Computed values

ωB97X-D3(BJ) predicts that the gas-phase reaction Si(CH3)3(NHSi(CH3)3) + HOSiH2OSiH2OH → Si(CH3)3(OSiH2OSiH2OH) + Si(CH3)3(NH2) (second reactant: a molecular model of a pair of neighbouring silanols; surface modeled: silica) has a Mayer bond order of the second product's new hydrogen–nitrogen bond of 0.95.